Computed values

1. ordered In0.5Ga0.5Te0.5S2.5 (P1, no. 1): BLYP (remark: doubtful: it includes the strain energy of another functional's geometry) energy of mixing from In2TeS5 and Ga2TeS5 in the P1 structure -4.265 meV/atom